DFT results

crystal, symmetry, case, theory, remark, result
orthorhombic Nb5N6, "Cmmm, no. 65", -, DFT (r2SCAN), -, G-modulus 126 GPa; Young modulus 331 GPa
monoclinic IrSnCoTe2S, "P21, no. 4", -, r²SCAN+rVV10, -, enthalpy of formation -0.3 eV/atom
tetragonal Mn3Ge, "I4mm, no. 107", -, DFT (r2SCAN), -, enthalpy of formation -0.1 eV/atom
monoclinic Mo7Mg3O24, "Pc, no. 7", -, r²SCAN+U, -, computed electronic band gap 2.5 eV
Mg6Cd23SnSe30, P1, -, HSEsol, -, atomic volume 28 Å³/atom
orthorhombic Ba16CsO16, "Cmmm, no. 65", -, r²SCAN+rVV10, -, enthalpy of formation -2.6 eV/atom
orthorhombic RaGeSi5N8, "Pmn21, no. 31", -, hybrid DFT (HSE06), -, computed electronic band gap 3.8 eV
C49 ZrSi2, -, -, DFT (r2SCAN), -, K0 130 GPa
rhombohedral LaSr3AsTe2Se, "R3m, no. 160", -, r²SCAN+rVV10, -, enthalpy of formation -2.0 eV/atom
TiTa3Si2, Cmmm, -, DFT (r2SCAN), -, K0 208 GPa
Sr12GdBi10Cu12ScS36, Pm, (10-1) surface, DFT (r2SCAN), may be polar, surface formation energy 0.5 J/m²
tetragonal ordered Hg0.25Zn0.75Te, "I-42m, no. 121", -, r²SCAN+rVV10, -, atomic volume 30 Å³/atom
chalcopyrite InCuTe2, -, -, HSEsol, -, magnetization M 0.0 μB/atom
rhombohedral MoW6Se6S8, "R3, no. 146", neutral molybdenum monovacancy (V_Mo), r²SCAN+rVV10, -, vacancy-induced change in total magnetic moment 0.00 μB
orthorhombic Nb2TaRbO8, "Cmcm, no. 63", -, r²SCAN+rVV10, -, K0 74 GPa
Si27O52, C2, -, DFT (r2SCAN), -, enthalpy of formation -2.9 eV/atom